- gaseous CH2CNCCH: PBE0-D3(BJ) shortest C–H bond 1.060 Å, upper end of the C-H bond length range 1.08 Å, d_min(C-C) 1.200 Å, maximum carbon–carbon bond distance 1.30 Å, shortest C–N bond 1.220 Å, upper end of the C-N bond length range 1.33 Å